Computed values

trigonal Mg3Y3PdAuCu in P3, #143, neutral native yttrium interstitial, cell size N_atoms = 27 / DFT-PBEsol (remark: doubtful: a label or description may not fit the structure that was computed) / density of states within about 0.4 eV of the Fermi level 0.693 states/eV per atom